Calculated properties

[DFT-HSE06] zircon-type HfSiO₄, nearest-neighbor Al(Si)–Si(Hf) pair, charge 0, spin 1/2, about C1 symmetry, nucleus: Si with 6 O at 1.78 to 1.93 Å and 1 Si at 2.62 Å, part of the defect, 1.78 Å from the atom with the most spin (remark: a lower, rearranged state exists; the isotropic part lacks core polarization): ²⁹Si principal hyperfine coupling constant (smallest in magnitude) = 19.7 MHz, intermediate-magnitude principal value of the ²⁹Si hyperfine tensor = 20.7 MHz, ²⁹Si principal hyperfine coupling constant of largest magnitude = 21.0 MHz
[r2SCAN ΔSCF on r2SCAN+rVV10 geometries] clean Ta(110), C atom (in C6H14NSi; bonded to H, N and 2 C; one of 2 alike) of reacted SiH3(NiPr2) (split into C6H14NSi (on Ta) and 3 × H (on Ta)), coverage 0.81 per nm² (remark: its lab check passed, but had no case like this; other products may be lower; a charge-transfer final state, so the main line may lie higher): C 1s core-level binding energy relative to E_F (calibrated against one experimental peak) = 285.29 eV
[r2SCAN+rVV10] SiMe3(NMe2) adsorbed on GaN(0001), with H on three in four of the top Ga atoms, coverage 0.95 per nm², intact (remark: the slab has an unscreened polarization field): shortest C-Ga bond length between adsorbate and surface = 2.32 Å, largest-magnitude change in Si-C bond length on adsorption (signed) = 0.064 Å, largest-magnitude change in Si-N bond length on adsorption (signed) = -0.025 Å
[DFT-r2SCAN] periclase (MgO), nearest-neighbor B(Mg)–V(O) pair, charge 0, Cs symmetry, local vibrational mode: the 2nd highest of 2, an asymmetric O-B-O stretch (remark: its lab check passed, but had no case like this; may lie within the host's longitudinal optical band): harmonic vibrational frequency = 744 1/cm, harmonic vibrational frequency with the defect's ¹¹B replaced by ¹⁰B = 761 1/cm
[r2SCAN on HSE06 geometries] o-HfO₂ [Pca2₁], nearest-neighbor Al(Hf)–F(O) pair, charge +1, spin 1/2, on the O site with 3 Hf at a mean 2.10 Å, about C1 symmetry, nucleus: F with 2 Hf at 2.10 to 2.24 Å and 1 Al at 2.32 Å, part of the defect, 2.92 Å from the atom with the most spin (remark: a lower, rearranged state exists; the electron may be partly the host's own): N↑ − N↓ in the atom's Voronoi cell = -0.001 electrons
[HSE06 ΔSCF on r2SCAN geometries] a-InGaO (In:Ga = 1:2), In atom (neighbours O at 2.02, 2.16, 2.18, 2.20, 2.26 and 2.51 Å; nearest metal Ga at 3.11 Å), defect-free, quenched sample 5 (remark: not checked against measurements; a learned potential made the glass): In 3d BE shift vs. mean In BE of the defect-free film = 0.04 eV
[HISS + transition-state theory with a kT/h prefactor] an N dangling bond (backed by two Al and one Ga) near the interface of SiO2 on the polar faces of Al0.25Ga0.75N, 0.8 Å into the Al0.25Ga0.75N from interface 2, the N face, (000-1), of Al0.25Ga0.75N against SiO2, total charge 0, reaction: N-H + H′2 → N-H′ + HH′ (remark: one path at one site in one model; not checked against measurements): log10(k_f/s⁻¹) with zero-point energy correction at 125 °C = -8.5, log10(k_f/s⁻¹) with zero-point energy correction at 400 °C = 0.5, log10 k_−1 (k_−1 in s⁻¹, reverse step, ZPE-corrected) at 125 °C = -8.5, log10 k_−1 (k_−1 in s⁻¹, reverse step, ZPE-corrected) at 400 °C = 0.5
[r2SCAN on r2SCAN+rVV10 geometries] bare Cu(111), surface Cu atom (bonded to 9 Cu, and to N of the adsorbate; 0.2 Å above the adsorbate-free surface's top heavy atom; one of 2 alike) beside intact adsorbed Sb(NMe2)3, coverage 1.14 per nm²: ground-state Bader charge of Cu = 0.20 e, Bader atomic charge q(Cu) in the core-hole final state, hole charge counted = 0.69 e
[DFT-r2SCAN] a-InGaO (In:Ga = 1:1), O atom (bonded to 2 In and 1 Ga at 1.97 to 2.06 Å), defect-free, quenched sample 5 (remark: such values missed their lab check; a learned potential made the glass): nuclear quadrupole coupling constant C_Q of ¹⁷O = 4.11 MHz, EFG asymmetry parameter η = 0.71
[DFT-HSE06] diamond-cubic Ge, nearest-neighbor Ga(Ge)–S(Ge) pair, net spin 0 μB at charge +1 and 1 μB at charge 0 (remark: depends on the cell's size; from an extrapolated curve; such barriers missed their lab check, and real ones can be far lower): classical electron capture barrier at charge +1 from the configuration coordinate diagram = 0.32 eV
[transition-state theory on RPBE with PBEsol's prefactor] isolated Ag adatom at the A-type step (square microfacet) of Hf(0001) (remark: the same calculation in r2SCAN+rVV10 missed its lab check on barriers; the slab's magnetism may be an artefact): terrace site-to-site jump frequency per path at 25 °C = 9.7e+09 s⁻¹, terrace site-to-site jump frequency per path at 100 °C = 2.6e+10 s⁻¹
[DFT-r2SCAN] Ta substituting for Ti at the (113) twin boundary in C54 TiSi2, 2.79 solute atoms per nm², with a the shortest axis and c the longest (remark: the solute's site lies off the boundary plane): minimum Ta-Si internuclear distance = 2.50 Å, minimum Ta-Ti internuclear distance = 3.15 Å, tantalum solute charge by Bader partitioning = 0.86 e, normal expansion relative to the clean grain boundary = 0.02 Å
[optB88-vdW//rev-vdW-DF2] the reaction Si2H6* + I* → SiH3SiH2* + HI* on Mo(321) precovered with 5.4 I per nm², 1.11 nm² cell (remark: not checked against measurements; the layer rearranges into a higher form than its reference, and a lower one may exist; an adsorbed state may be short-lived; it may split as it lands; an adsorbate has partly split): reaction energy with each species adsorbed separately = 0.35 eV
[r2SCAN ΔSCF on r2SCAN+rVV10 geometries] p(2×2)-O/Ir(111) (0.25 ML, fcc hollow), Al atom (bonded to C and 2 Cl, and to O of the surface) of intact adsorbed AlMeCl2, coverage 0.98 per nm² (remark: its lab check passed, but had no case like this; its calibration, in a metal, may not carry over; at best metastable, as a reacted form is lower): Al 2p3/2 core-level binding energy relative to E_F (calibrated against one experimental peak) = 73.38 eV
[binary-encounter-Bethe (BEB) theory on G0W0 levels//ωB97X-D3(BJ)] gaseous NHMe, name: methylaminyl radical (remark: not checked against measurements): total cross section for ionization by electron impact at 100 eV = 5.32 Å², total cross section for ionization by electron impact at 200 eV = 4.29 Å², total cross section for ionization by electron impact at 500 eV = 2.54 Å², total cross section for ionization by electron impact at 1000 eV = 1.54 Å²
[DFT-HSE06] tetragonal ZrO₂:Sr,Nb (P42/nmc, 6.25% Sr and 12.5% Nb relative to all cations), stress-free, one quasi-random Zr26Nb4Sr2O64 cell (remark: not checked against measurements; the tetragonal cell is distorted, and is tetragonal only on average): shortest edge length of the pseudo-cubic unit cell = 5.094 Å, intermediate pseudocubic lattice parameter = 5.120 Å, longest edge of the pseudocubic cell = 5.339 Å
[DFT-PBEsol] cubic Y₂O₃ [Ia3̄], Coᵢ, in the lowest form on its migration path (remark: not checked against measurements): defect relaxation volume in charge state +1 at E_F = E_VBM = 3.9 Å^3, charge-state +1 relaxation volume, Fermi level pinned to the conduction band edge = 8.0 Å^3
[RPBE//r2SCAN+rVV10] initially bare Ru(10-10), after adsorbing 8.7 Br per nm², removal of one surface atom as Ru(g), 0.92 nm² cell (remark: not checked against measurements; an upper bound; its electronic state is in doubt; r2SCAN+rVV10's magnetism here may be an artefact): energy of removal at the most favourable site found, using surface ligands where any are needed = 6.46 eV
[HSE06 on r2SCAN geometries] Si [Fd-3m], Cd on Si's site at the 30° Shockley partial, Burgers vector 1/6⟨112⟩, line along ⟨110⟩, glide plane (111), core structure: glide set, with its core atoms paired along the line, one defect per 15.4 Å of line (remark: the same calculation in r2SCAN missed its lab check): binding energy to the dislocation (positive = attractive) at a Fermi level 0.16 eV above the VBM = 1.25 eV, binding energy to the dislocation (positive = attractive) at a Fermi level 1.11 eV above the VBM = 0.70 eV
[DFT-r2SCAN] amorphous In-Ga-Zn-O (In:Ga:Zn = 1:2:1), O atom (bonded to 1 In and 2 Ga; 2.49 Å from the defect) at an O vacancy with one H 3.9 Å away (charge -1; as H on metal; the missing O was bonded to 1 In, 2 Ga and 1 Zn; the metals nearest to the vacant site are Ga at 1.8 Å, In at 2.0 Å, In at 2.2 Å, Zn at 2.5 Å and In at 3.2 Å) (remark: not checked against measurements; a learned potential made the glass; the structure isn't a minimum in HSE06; metals trap two of the electrons, and in HSE06 such forms are almost never as stable as charge +1; without the cell's charged background, about 0.2 eV higher per unit of positive charge; with the core hole its sign may differ): initial-state O 1s core-level binding energy shift relative to the O average in the defect-free film = -0.56 eV, initial-state O 1s core-level binding energy shift relative to the same atom in the defect-free structure = -0.21 eV
[r2SCAN on r2SCAN+rVV10 geometries] bare 4H-SiC(11-20), C atom (in CH3; bonded to 3 H, and to Si of the surface) of reacted InMe3 (split into CH3In (on C and Si), CH3 (on Si) and CH3 (on C)), coverage 0.93 per nm² (remark: other products may be lower): ground-state Bader charge of C = -0.75 e, Bader atomic charge q(C) in the core-hole final state, hole charge counted = -1.37 e, Bader electrons gained by the adsorbate upon core-hole creation (overestimates the charge transfer) = 0.26
[LDA on r2SCAN+rVV10 geometries] freestanding (1̄11)-oriented monoclinic ZrO₂ (P21/c) thin film with a thickness of 6 cation layers, bare, doped with 2 Sm for Zr and 1 O vacancy per 44 Å² cell, dopants in the middle layers (remark: not checked against measurements): Sm doping energy relative to bixbyite Sm₂O₃ as reactant and monoclinic ZrO₂ as product = 0.609 eV per Sm, absolute difference in vacuum-level step between the doped and undoped films = 0.47 eV
[RPBE-D3//r2SCAN+rVV10] MeOH adsorbed on bare GaP(110), coverage 0.80 per nm², intact (remark: the same calculation in r2SCAN+rVV10 missed its lab check): adsorption energy E_ads (negative = exothermic) = -0.85 eV
[DFT-r2SCAN] amorphous In-Ga-Zn-O (In:Ga:Zn = 4:1:1), O atom (bonded to 2 In and 1 Ga; 3.18 Å from the defect) at an O vacancy (charge 0; the missing O was bonded to 4 In; nearest metals In at 2.0 Å, In at 2.1 Å, In at 2.5 Å, In at 2.7 Å and Ga at 3.4 Å) (remark: not checked against measurements; a learned potential made the glass; with the core hole its sign may differ): initial-state O 1s core-level binding energy shift relative to the O average in the defect-free film = 0.56 eV, initial-state O 1s core-level binding energy shift relative to the same atom in the defect-free structure = 0.21 eV